Calculated properties

MgHf2O5 (Cmcm) was studied in r²SCAN shifted to the HSE06 gap, where its threshold energy for direct absorption of 1 per micrometer equals 6.69 eV, its calculated absorption edge offset above E_g equals 0.24 eV, its threshold energy for direct absorption of 10 per micrometer equals 7.06 eV, its direct absorption coefficient at 589 nm equals 0.00 per μm and its ideal solar cell efficiency for a 0.5 μm thick absorber with direct absorption only equals 0.0 %. Within r2SCAN, Pd2Cu3Zn (C2/m) is found to have a colour parameter L* of 82, an a* value of 1, a b* of 7 and a C* value in CIELAB color space of 7.